Computed values

With DFT-HSE06, we obtain for the C-H pair (C_Al–H_i) in alpha-Al2O3 (charge -1, spin 1/2, about C1 symmetry, nucleus: Al with 6 O at 1.83 to 2.02 Å, 2.94 Å from the atom with the most spin) (remark: this charge is never the stable one) a ²⁷Al quadrupolar coupling constant of 8.21 MHz, an electric field gradient asymmetry parameter of 0.19, an integrated spin magnetization in the atom's Voronoi volume of 0.002 electrons, a s-projected spin magnetization within the atom's PAW sphere of 0.001 electrons and a p-projected spin magnetization within the atom's PAW sphere of 0.001 electrons.